GGA-PBEsol predicts that silicon atoms randomly occupying aluminum lattice sites in intermetallic IrAl (#221) (6.1 per 100 lattice sites, or 12% of the Al sites) (remark: a cell changed shape, which a film might not allow) has a typical nearest-neighbor distance d(Si–Si) of 3.44 Å, a typical distance d(Si–Al) to the closest Al atom of 2.91 Å, a typical distance d(Si–Ir) to the closest Ir atom of 2.51 Å, a typical nearest-neighbor distance d(Al–Al) of 2.87 Å, a typical distance d(Al–Ir) to the closest Ir atom of 2.58 Å and a typical nearest-neighbor distance d(Ir–Ir) of 2.88 Å.

GGA-PBEsol gives silicon atoms randomly occupying zirconium lattice sites in Zr2Si (dizirconium silicide) (#140) (6.2 per 100 lattice sites, or 9% of the Zr sites) a typical nearest-neighbor distance d(Si–Si) of 2.58 Å, a typical distance d(Si–Zr) to the closest Zr atom of 2.76 Å and a typical nearest-neighbor distance d(Zr–Zr) of 2.93 Å.